Cd2PCl2 [P21/c] was studied in r2SCAN, where its mean on site force constant (Cd) equals 87 N/m, its mean on site force constant (P) equals 201 N/m and its mean on site force constant (Cl) equals 54 N/m.
Within r2SCAN, Hf$_{7}$ZrO$_{16}$ [#1] is found to have a mean on site force constant (Hf) of 360 N/m, a mean on site force constant (Zr) of 350 N/m and a mean on site force constant (O) of 227 N/m.
Within r2SCAN, CrSbS [#198] is found to have a mean on site force constant (Cr) of 153 N/m, a mean on site force constant (Sb) of 142 N/m and a mean on site force constant (S) of 128 N/m.
Within r2SCAN, CaRu$_{2}$As$_{2}$ [#139] is found to have a mean on site force constant (Ca) of 52 N/m, a mean on site force constant (Ru) of 225 N/m and a mean on site force constant (As) of 202 N/m.